DFT results

hafnium manganese silicide (HfMnSi) in Pnma, (201) face / DFT (r2SCAN) / work function Φ: 3.94 eV
Sr2Nb5O9 in P4/mmm / DFT (r2SCAN) / ρ_calc: 6.27 g/cm3 / signed distance to the hull of all other phases (positive above): 17 meV per atom / E_coh: 6.60 eV atom⁻¹ / N(EF): 0.15 per eV per atom
zircon-type CaCrO4 / r2SCAN+rVV10 / hole polaron level above the VBM: 0.95 eV / self-trapping energy for holes: 0.358 eV
Al2TeS2 in I41md / DFT (r2SCAN) / compression modulus: 31 GPa
gallium aluminum nitride (GaAlN2) in P3m1, (10-10) face / HSE06, as a correction to r2SCAN+rVV10 / ionization energy of the lowest-energy surface (HSE06): 6.48 eV / HSE06 electron affinity: 2.23 eV
iron cobalt silicide (Fe3Co4Si) in I4/mmm / DFT (PBEsol) / formation energy from the elements: -0.20 eV atom⁻¹
scandium indium oxide (Sc2In4O9) in P-3c1, neutral V_O defect, O-rich / r2SCAN+rVV10 / E_f: 4.63 eV
NiPdGe2 in Pmc21, (010) surface, no spin / DFT (r2SCAN) / surface energy: 1.32 J/m²
In6S7 in P21/m / a fit to the RPA's screening (on r2SCAN's bands) / reciprocal screening length: 1.23 Å⁻¹
rubidium gold sulfide (Rb4AuS) in R-3m / r2SCAN+rVV10 / ρ_calc: 3.78 g/cm3 / signed distance to the hull of all other phases (positive above): 53 meV per atom / E_coh: 2.36 eV atom⁻¹ / N(EF): 0.38 per eV per atom
GaB15As8P8 in C2 / r2SCANh / formation energy from the elements: -0.26 eV atom⁻¹
calcium molybdenum oxide (Ca2Mo3O8) in P-1, (101) face / r2SCAN+U+rVV10 / surface energy: 1.27 J/m²
silver vanadium oxide (Ag3V4O12) in P1, (012) face / r2SCAN+U+rVV10 / surface energy: 0.54 J/m²
lutetium aluminum carbide (Lu6Al2C) in Fm-3m, (111) face / r2SCAN+rVV10 / surface energy: 1.34 J/m²
RbCu2TaSe4 in Ama2 / DFT (r2SCAN) / ρ_calc: 5.45 g/cm3 / signed distance to the hull of all other phases (positive above): -10 meV per atom / E_coh: 4.21 eV atom⁻¹
lanthanum yttrium manganese silicide (LaY3Mn4Si4) in P4mm / DFT (r2SCAN) / largest atom-resolved magnetic moment: 3.61 μB / μ0M: 0.00 T / spin polarization ratio at the Fermi energy (absolute value): 0.00 % / magnetic energy difference ΔE = E_other − EFM (lowest-energy other order): -188 meV per magnetic atom